Simulation summary

Crystal  System  Functional  Remark  Indium-115 quadrupolar coupling C_Q [MHz]  EFG asymmetry parameter η
low-density a-InGaZnO4 (ρ = 5.24 g/cm³)  In atom (bonded to 5 O; to 4 O without the defect; 3.94 Å from the defect) at an O vacancy holding one H (charge -1; as H on metal; the missing O was bonded to 1 In and 2 Zn; nearest metals In at 1.7 Å, Zn at 1.8 Å, Zn at 1.9 Å, Zn at 2.5 Å and Zn at 3.2 Å)  r2SCAN  such values missed their lab check, which had only other elements; a learned potential made the glass; metals trap two of the electrons, and in HSE06 such forms are almost never as stable as charge +1; the sign means little, as η is near 1  -191  0.91